First-principles data

formula; symmetry; case; functional; remark; highest-frequency Γ mode without LO–TO splitting [cm⁻¹]; experiment
Mo3W3Pt2; R32; -; r2SCAN meta-GGA; without LO-TO splitting; 253; -
Al6AsSb5; Pmm2; -; r2SCAN meta-GGA; without LO-TO splitting; 351; -
Fe5S4; I4/m; -; r2SCAN meta-GGA; without LO-TO splitting; 320; -
rhombohedral BiFeO3; R3c; -1% uniaxial strain along [0001]; HSE06 hybrid DFT; without LO-TO splitting; 676; unstrained BiFeO3 (R3c): highest zone-centre phonon = 598.84 cm⁻¹ (E mode, highest Raman-active mode)
K2S2O5; P21/m; -; SOGGA; without LO-TO splitting; 1130; -
Cd2PtO4; Pbam; -; HSE06 hybrid DFT; without LO-TO splitting; 624; -
Ti6TaAlC4; P-6m2; -; DFT (PBEsol); without LO-TO splitting; 676; -
Mg4Cu3Ga; P4/mmm; -; HSE06 hybrid DFT; without LO-TO splitting; 259; -
InGaZnO4; R3m; at 5 GPa; DFT (PBEsol); without LO-TO splitting; 653; -
BaTa2S6; P-31m; -; DFT (PBEsol); without LO-TO splitting; 394; -
antifluorite Li2Te; Fm-3m; -1% biaxial strain in the (001) plane; r2SCAN meta-GGA; without LO-TO splitting; 310; -
Mo3SSe4Te; Cm; -1.2% biaxial strain in the (100) plane; PET-OMat-S+D3(BJ) (machine-learned potential); without LO-TO splitting; 402; -
Sc2FeCuCo4C2; I4/mmm; -; SevenNet-l3i5 (machine-learned potential); without LO-TO splitting; 626; -
Y4N2S2Se; C2/m; -; PET-OMat-S (machine-learned potential); without LO-TO splitting; 634; -
InSnO2; R-3m; -; DFT (PBEsol); without LO-TO splitting; 529; -
TaTe4; P4/mcc; -; DFT (PBEsol); without LO-TO splitting; 182; -
Pb2CdS3; Immm; +4.5% biaxial strain in the (001) plane; optB88-vdW; without LO-TO splitting; 214; -
MgCd3Zn3Se7; R3m; -; r2SCAN meta-GGA; without LO-TO splitting; 320; -
SrInN; P4/nmm; -; MACE-MPA-0 (machine-learned potential); without LO-TO splitting; 545; -
HgZn4Se2Te3; R3m; -; HSE06 hybrid DFT; without LO-TO splitting; 227; -
CdGa2Se2Te2; C2; on the lattice of MgGa2Se2Te2; DFT (PBEsol); without LO-TO splitting; 235; -
MoTi8; I4/mmm; -; r2SCAN meta-GGA; without LO-TO splitting; 244; -
Ga2Al2AsSb3; P3m1; +1% biaxial strain in the (11-20) plane; DFT (PBEsol); without LO-TO splitting; 321; -
Rb2LiInF6; Fm-3m; -; DFT-LDA; without LO-TO splitting; 515; -